First-principles data

With DFT-r2SCAN, we obtain for the (101) surface of FeSn4 (space group P4/mcc) (6.4 Å film) a density of states within about 0.2 eV of the Fermi level of 0.509 states/eV per atom, a spin polarisation near the Fermi level of -17.23 % and a largest spin moment on one atom of 2.365 μB.

With DFT-HSE06, we obtain for tetragonal GeRu3Si2 (space group No. 123) (remark: doubtful: it includes the strain energy of another functional's geometry) an energy of formation of -0.68 eV/atom.